DFT results

compound & symmetry & theory & shear modulus (Hill average) [GPa] & Young's modulus (Hill average) [GPa] & elastic constant C11 [GPa] & elastic constant C12 [GPa] & elastic constant C13 [GPa] & elastic constant C33 [GPa] \\
\hline
AlBiGaO6Y & R3 & MACE-MPA-0 (machine-learned potential) & 70.78 & 180.6 & 288.1 & 134.4 & 64.75 & 172.4 \\